* bare amorphous InGaZnO4, reaction N2H4 → NHNH2* + H* (dissociative adsorption), 1.16 nm² cell: rev-vdW-DF2//r2SCAN+rVV10 (remark: not checked against measurements; one patch of a glass that a learned potential made) adsorption energy before reaction (negative if bound) -1.94 eV, reaction energy (from the separated reactants to the product) -1.19 eV, reaction energy (from the separated reactants to the product, at the best site found) -1.69 eV